DFT results

With r2SCAN+rVV10, we obtain for the removal of one surface atom as AlBr3(g) on Br-covered Al(110) at a coverage of 17.8 Br atoms/nm², starting from the clean surface (0.90 nm² surface cell) (remark: not checked against measurements; a rebuilt layer, which a real surface needn't reach; an upper bound) a removal energy (at the easiest site found, with any ligands taken from the surface) of -0.91 eV.